Simulation summary

InGaSeTe (P3m1)
functional: PBE+D3(BJ)
a-axis length: 4.055 Å
length of lattice vector c: 16.70 Å

InGa3Al2P6 (R3)
functional: DFT-PBEsol
a-axis length: 6.738 Å
length of lattice vector c: 19.25 Å